Calculated properties

rupture of the Si–O linkage of Si(OH)3-OSi(OH)3 (a molecular model of SiO2) on attack by HF together with HCl in water, with 3 extra water molecules treated explicitly, 1 mol L⁻¹ preassembled etchant, via an associative pathway
functional: ωB97M-V/SMD//B3LYP-D4
remark: this method missed its lab check; the change with temperature is unreliable
free energy of activation ΔG_act (80 °C, max. rise from reactants or any prior minimum): 61.3 kJ mol⁻¹
log₁₀(k_TST/s⁻¹) per bond (80 °C, [preassociated etchant] = 1 M): 3.8

breaking of the silicon-silicon bond in Si(SiH3)2(OH)-SiH3 (a molecular model of silicon) by HF under aqueous conditions, no further explicit waters, etchant at 1 mol/L, direct path with no adduct
functional: ωB97M-V/SMD//B3LYP-D4
remark: this method missed its lab check; the change with temperature is unreliable
free energy of activation ΔG_act (80 °C, max. rise from reactants or any prior minimum): 166.9 kJ mol⁻¹
log10 of the Eyring rate constant per bond (s⁻¹) at 80 °C and 1 M etchant: -11.8